Calculated properties

r2SCAN+rVV10 gives Cd2SnSiAs4 [I-4] an atomic volume of 25.8 Å3/atom.